Simulation summary

* Ba₂Ga₂Al₃ intermetallic [C2/m, monoclinic]: DFT (r2SCAN) 400–700 nm absorption cross section per volume of a sphere in water in the small-particle limit 13 μm²/μm³, 700–1350 nm absorption cross section per volume of a sphere in water in the small-particle limit 5.0 μm²/μm³
* Hf2CN [R-3m]: DFT (r2SCAN) reflectance trough wavelength 470 nm, reflectance at the dip 16 %
* thallium mercury manganese chloride (TlHgMnCl₅) [C2/c, monoclinic]: r2SCAN+U+rVV10 volume per atom 27.9 Å³/atom
* potassium magnesium zirconium selenide (K₂MgZr₂Se₆) [C2/m, monoclinic]: r2SCAN+rVV10 electron DOS effective mass 2.0 mₑ, CB effective density of states at 300 K 7.4e+19 per cm³, spacing of the two lowest CBs 0.15 eV, hole effective mass 0.63 mₑ, effective hole mass for density of states calculations 1.6 mₑ, VB effective density of states at 300 K 5.1e+19 per cm³
* Pu(HF2)F2 [Cmcm]: DFT (r2SCAN) electron DOS effective mass 33 mₑ, CB effective density of states at 300 K 4.8e+21 per cm³, energy offset of the next same-spin conduction band 0.12 eV, effective hole mass for density of states calculations 26 mₑ, VB effective density of states at 300 K 3.4e+21 per cm³, splitting between the top valence band and the next same-spin band 0.27 eV
* Ti4Rh4Pt5 [I4/m]: DFT (r2SCAN) bare intraband plasma frequency ħω_p 2.87 eV, lowest of the three principal unscreened plasma energies 2.74 eV, energy of the lowest plasmon mode 11.64 eV, solar absorptance at zero transmittance 38 %, visible light transmission (VLT) through a 10 nm film 12 %, width of the hyperbolic frequency range 0.00 eV
* lithium cobalt oxide (Li₃Co₉O₁₆) [P1, triclinic]: r2SCAN+U effective mass of electrons 25.00 mₑ
* Ni2Pt3Cu4 [C2/m]: DFT (r2SCAN) average net Bader charge per Ni atom 0.29 e, average net Bader charge per Pt atom -0.56 e, average net Bader charge per Cu atom 0.27 e